DFT results

HSE06 with spin-orbit coupling run on orthorhombic Li3Nb2VO6 (lithium niobium vanadium oxide) in Cmcm finished: excess of the least direct gap over the band gap by HSE06 with spin-orbit coupling = 0.00 eV, narrowing of HSE06's band gap by spin-orbit coupling = 0.00 eV
r2SCAN run on Ni3Si5P in P3m1 finished: volume = 13 Å³/atom
r2SCAN run on monoclinic La-Pt-Ga compound La4Pt9Ga24 in C2/m finished: shear modulus = 59 GPa, Young's modulus = 152 GPa
r2SCAN run on hexagonal Os-Ir compound Os3Ir in P63/mmc, (0001) facet finished: adsorption energy of H2O by r2SCAN = -0.59 eV, adsorption energy of NH3 by r2SCAN = -1.16 eV, adsorption energy of H2O less that of NH3 by r2SCAN = 0.57 eV
r2SCAN run on tetragonal Li-Hf-Pd compound LiHfPd2 in I4/mmm finished: net magnetic moment = 0.0 μB/atom
an estimate of Ce³⁺'s light (r2SCAN+U ΔSCF and a learned potential's force constants, scaled to measurement) run on rhombohedral Ca3SiO5 finished: estimated energy of Ce³⁺'s 5d-4f emission = 2.53 eV
r2SCAN run on orthorhombic Tl3LuAlCl15 (thallium lutetium aluminum chloride) in C2221 finished: formation energy = -1.4 eV/atom
r2SCAN run on tetragonal Ti-Au compound TiAu2 in I4/mmm, (001) facet, slab: large finished: adsorption energy of F by r2SCAN = -1.43 eV